GFN1-xTB (tight binding) run on ordered WSe1.75Te0.25 [Pm], +1.6% equibiaxial strain in (001) finished: average volume per atom = 19.4 A^3/atom